DFT results

DFT-r2SCAN predicts that CrNiIr$_2$ in Pmmm has a reflectance (λ = 450 nm) of 65 %, a reflectance (λ = 550 nm) of 67 %, a reflectance (λ = 633 nm) of 69 % and a reflectance (λ = 650 nm) of 69 %.

DFT-r2SCAN predicts that V$_4$WMo$_3$ in Pmmm has a reflectance (λ = 450 nm) of 56 %, a reflectance (λ = 550 nm) of 59 %, a reflectance (λ = 633 nm) of 59 % and a reflectance (λ = 650 nm) of 59 %.

DFT-r2SCAN predicts that Ti4Nb2In2C in I4/mmm has a reflectance (λ = 450 nm) of 52 %, a reflectance (λ = 550 nm) of 52 %, a reflectance (λ = 633 nm) of 53 % and a reflectance (λ = 650 nm) of 54 %.

DFT-r2SCAN predicts that Sc2NiIn2Sn4 in Cmmm has a reflectance (λ = 450 nm) of 59 %, a reflectance (λ = 550 nm) of 55 %, a reflectance (λ = 633 nm) of 55 % and a reflectance (λ = 650 nm) of 56 %.